DFT results

A Ga atom (neighbours O at 1.86, 1.91, 1.96 and 2.01 Å; H at 1.71 Å; nearest metal Ga at 3.01 Å; 1.71 Å from the defect) at an O vacancy holding one H (charge +1; as H on metal; the missing O was bonded to 2 In and 2 Ga; nearest metals Ga at 1.8 Å, In at 2.1 Å, Ga at 2.3 Å, In at 2.5 Å and In at 3.6 Å) in a-InGaZnO4 model prepared by cooling at 270 K/ps was studied in LAK ΔSCF on r²SCAN geometries (remark: not checked against measurements; a learned potential made the glass; without the cell's charged background, about 0.2 eV higher per unit of positive charge), where its Ga 2p core-level shift (CLS) from the mean Ga binding energy in the pristine film equals 0.37 eV.